DFT results

the aqueous oxidation of the Si-H bond of Si(OSiH3)3-H (a cluster model of silicon's native oxide) by H2O2 with HF, 3 further explicit waters, etchant at 1 mol/L, its parts already together, multistep oxidation by PBE0-D3(BJ)/SMD//B3LYP-D4 (remark: this method missed its lab check) => Gibbs free energy of the reactant complex relative to the separated reactants at 25 °C 32.6 kJ/mol, free energy ΔG of the reaction intermediate referenced to infinitely separated reactants (adduct, 25 °C) 80.8 kJ/mol, Gibbs free energy of TS2 (H–O formation, Si–H and O–O cleavage, H transfer) relative to the separated reactants at 25 °C 103.0 kJ/mol, ΔGPC relative to isolated reactants (T = 25 °C) -426.0 kJ/mol
orthorhombic HfO₂ (No. 29), N_O, charge 0, spin 1/2, on the O site with 3 Hf at a mean 2.10 Å, about C1 symmetry, nucleus: Hf with 6 O at 2.04 to 2.23 Å and 1 N at 2.18 Å, 2.18 Å from the atom with the most spin by PBEsol on HSE06 geometries (remark: the electron may be partly the host's own) => spin-up minus spin-down electron count in the atom's Voronoi cell -0.004 electrons
regular Si-Si bond with added H and OH near the interface of nitrided SiO2 on Si(001), 1.2 Å into the Si from interface 1 by r2SCAN (remark: one site in one model; a lower structure may be missing; not checked against measurements) => binding energy (positive if bound) relative to a free H atom and a free OH radical (charge 0 before and after) 6.03 eV, binding energy (positive if bound) relative to a free H atom and a free OH radical (Fermi level at the VBM of Si) 6.03 eV, binding energy (positive if bound) relative to a free H atom and a free OH radical (Fermi level at mid-gap of Si) 6.03 eV, binding energy (positive if bound) relative to a free H atom and a free OH radical (Fermi level at the CBM of Si) 6.03 eV
hexagonal close-packed Ti, Cr_Ti by RPBE (remark: the same calculation in PBEsol missed its lab check) => relaxation volume -3.5 Å3, slope of the defect formation energy versus biaxial strain in the (001) plane (tensile positive) 19 meV/%, ∂E_form/∂ε for [100] uniaxial loading with free lateral relaxation, tensile strain positive 6 meV/%
calcium-doped wurtzite ZnO (33.3% of cation sites), stress-free, one quasi-random Zn32Ca16O48 cell, single domain by r2SCAN (remark: not checked against measurements) => stiffness tensor element c11 161 GPa, stiffness tensor element c12 109 GPa, stiffness tensor element c13 98 GPa, stiffness tensor element c33 121 GPa, stiffness tensor element c44 35 GPa
methylated amorphous SiO2 (a model of SiOCH), with 2.8 Si-CH3 and 1.4 OH per nm², reaction [C5H9N2]* + RuO4 → [C5H9N2]O2RuO2* at a full inhibitor layer of 1,3-dimethylimidazol-2-ylidene (bound by IMe + H* → C5H9N2*; 0.7 per nm²), 1.45 nm² cell by r2SCAN+rVV10 (remark: not checked against measurements; a product has no bond to the surface, and might desorb; one patch of a glass that a learned potential made; the slab may have a lower form) => ΔE, separated reactants → adsorbed products -1.15 eV
monoclinic ZnGaInO₄ (No. 10), (N_O + N_O) complex, Ga and Zn ordered in rows, charge -1, C1 symmetry, local vibrational mode: the 2nd highest of 2 by PBEsol at r2SCAN's lattice (remark: its lab check passed, but had no case like this; may lie within the host's longitudinal optical band) => mode frequency (harmonic) 672 cm^-1
amorphous Ga₂O₃ (a-Ga₂O₃), Ga atom (bonded to 4 O and 1 H; to 4 O without the defect; 1.96 Å from the defect) at interstitial H (charge -1; as H on metal; nearest metals Ga at 1.6 Å, Ga at 2.0 Å, Ga at 2.7 Å, Ga at 2.8 Å and Ga at 3.2 Å) by r2SCAN (remark: such values missed their lab check; a learned potential made the glass; usually not the lowest form at this charge; the sign means little, as η is near 1) => nuclear quadrupole coupling constant C_Q of ⁷¹Ga 14.3 MHz, EFG asymmetry parameter η 1
CH₃CNCH₂(a) → CH₂CNCH₂(a) + H(a) on NiSi(111)-Ni/Si by rev-vdW-DF2 (remark: not checked against measurements; the surface itself rearranges) => ΔE of reaction with adsorbates at infinite separation -0.11 eV
amorphous In-Ga-Zn oxide (In:Ga:Zn = 1:1:2), In atom (bonded to 5 O; 3.67 Å from the defect) at interstitial H (charge -1; as H on metal; nearest metals Zn at 1.5 Å, In at 2.0 Å, In at 3.3 Å, Zn at 3.6 Å and In at 3.7 Å) by HSE06 on r2SCAN geometries (remark: such values missed their lab check, which had only other elements; a learned potential made the glass; usually not the lowest form at this charge; includes a lasting rearrangement of the glass) => ¹¹⁵In NQCC (C_Q) -135 MHz
WF6 adsorbed on Ge(100)-(2×1), with one Cl on each dimer atom, coverage 0.78 per nm², intact by r2SCAN+rVV10 => shortest nonbonded distance from W of the adsorbed species to Cl of the substrate surface 3.99 Å, largest W-F bond length change, adsorbed minus free molecule 0.010 Å
cyclo[CCH₂CH₂CHCCH₂CH₂CH]* → cyclo[CCH₂CH₂CHCCHCH₂CH]* + H* on Ir(111) by harmonic transition-state theory on optB88-vdW//rev-vdW-DF2 (remark: the same calculation in rev-vdW-DF2 missed its lab check on barriers) => base-10 logarithm of the forward reaction rate constant in s⁻¹ at 200 °C 9.6, base-10 logarithm of the forward reaction rate constant in s⁻¹ at 300 °C 10.2, base-10 logarithm of the forward reaction rate constant in s⁻¹ at 400 °C 10.7, base-10 logarithm of the per-site reverse rate constant in s⁻¹ at 300 °C and unit coverages 6.3
cubic AlNi (No. 221), free-standing (111) nanofilm (thickness 1.07 nm), 13 atomic layers, both faces Al-terminated, with 7.1 N atoms/nm² adsorbed in an ordered layer on the top face by PBEsol on rescaled r2SCAN geometries => density of states at the Fermi energy per conductor atom 0.455 states/(eV atom)
Cl-terminated Si(100)-(2×1) (one Cl per dimer atom), surface Cl atom (bonded to Hf of the adsorbate; 2.4 Å above the adsorbate-free surface's top heavy atom) beside reacted Hf(OMe)4 (turned into C4H12Cl2HfO4 (with Cl2 from the slab, on Si)), coverage 0.85 per nm² by r2SCAN on r2SCAN+rVV10 geometries (remark: other products may be lower) => ground-state partial charge on Cl from Bader analysis -0.66 e, final-state partial charge on Cl from Bader analysis, including the charge of the core hole 0.08 e
an extra Na atom in amorphous La2O3, charge +1, mean over cells' lowest sites by r2SCAN (remark: this method missed its lab check; a learned potential made the glass) => nearest-neighbor distance of Na 2.31 Å
gas-phase dissociation CoCp(NH3) → Co(NH3) + Cp by PBE0-D3(BJ)//ωB97X-D3(BJ) (remark: not checked against measurements; a ground state's spin is unsure) => bond dissociation energy (BDE) at 0 K 3.38 eV
hexagonal layered ZnO with the atomic layers fixed flat, clamped to the wurtzite phase's (0001) plane at +3% biaxial strain by r2SCAN+rVV10 => effective coordination number around Zn 3.7, average bond distance of Zn to its bonded neighbors 1.957 Å, effective coordination number around O 3.7, average bond distance of O to its bonded neighbors 1.957 Å
a-In-Ga-O (cation ratio In:Ga = 1:1), In atom (neighbours O at 2.14, 2.14, 2.16, 2.17, 2.23 and 2.28 Å; nearest metal In at 3.25 Å; 4.87 Å from the defect) at an O vacancy holding two H (charge +1; as H2; the missing O was bonded to 3 Ga; nearest metals Ga at 1.8 Å, Ga at 2.2 Å, Ga at 2.3 Å, Ga at 3.3 Å and In at 3.4 Å) by r2SCAN (remark: not checked against measurements; a learned potential made the glass; it may ionize in a larger cell; this method's Ga and In couplings were 30 to 70% too small in two measured radicals; the isotropic part lacks core polarization; this form is never the stable one in HSE06) => a_iso(¹¹⁵In) 252 MHz, principal ¹¹⁵In hyperfine coupling constant of least magnitude 248 MHz, ¹¹⁵In hyperfine interaction along the principal axis of second-strongest coupling 249 MHz, ¹¹⁵In hyperfine coupling tensor principal component (largest in magnitude) 260 MHz
bare Ru(0001), reaction [C2H3O2]* + Ta(NMe2)5 → NMe2* + [C2H3O2]Ta(NMe2)4* (Ta(NMe2)5 = pentakis(dimethylamido)tantalum) at a full inhibitor layer of acetic acid (bound by AcOH → C2H3O2* + ½ H2; 7.6 per nm²), 1.57 nm² cell by r2SCAN+rVV10 (remark: not checked against measurements; a surface atom is drawn up, over an unknown barrier; from a constrained structure, not a true saddle) => transition-state energy relative to the separated reactants 6.62 eV, activation barrier from the adsorbed state 7.24 eV
polar-oriented GaN with Si₃N₄ overlayers, Si atom (bonded to 2 N at 1.80 to 1.98 Å and 1 Si at 2.34 Å; 1.4 Å from the defect's centre; 4.2 Å into the amorphous Si3N4 from the interface at the Ga face (0001) of GaN) at an N vacancy (charge -1; 5.1 Å into the amorphous Si3N4 from the interface at the Ga face (0001) of GaN) in a stack by HSE06 (remark: one small model of the interface; includes a wider rearrangement of the stack) => IAO atomic charge of silicon in the electronic ground state 0.22 e
clean C54 TiSi₂(001) surface, reacted Si2H6 (split into 2 × SiH3 (on Si and Ti)), coverage 0.64 per nm² by r2SCAN on r2SCAN+rVV10 geometries (remark: the thin slab distorts; the surface is metastable, as it has a lower form; other products may be lower) => electron work function (EWF) with adsorbate 3.97 eV
SiI₃N(CH₃)₂* → N(CH₃)₂* + SiI₃* on Si-terminated Mo₃Si(110) by optB88-vdW//rev-vdW-DF2 (remark: the same calculation in rev-vdW-DF2 missed its lab check) => apparent activation barrier, referenced to the gas-phase reactant -1.27 eV
β-Ga2O3 (C2/m) with Ge on 8.33% of the Ga sites (3.2×10²¹ cm⁻³), periodic array of neutral dopants, site beside 4 O, at the undoped r2SCAN lattice, site symmetry m, no spin-orbit coupling by r2SCAN (remark: not checked against measurements; another form is close in energy, and other methods may prefer it; the Fermi level is uncertain) => EF − E_CBM 1.845 eV
third intermediate in the aqueous cleavage of the Si-F bond of Si(OSiH3)3-F (a cluster model of fluorinated SiO2) by water, 3 further explicit waters, in pure water, associative path; at this point: adduct by ωB97M-V/SMD//B3LYP-D4 => Wiberg index of the scissile Si–F bond to the leaving group 0.46, IAO partial charge of the central Si 1.90 e, IAO charge on the leaving F -0.63 e